r2SCAN meta-GGA predicts that LiCaSn (P6̄m2) has a density of 3.67 g/cm³, an energy above competing phases of -2 meV/atom, a cohesive energy of 2.95 eV/atom and a states at Fermi level of 0.33 per eV per atom.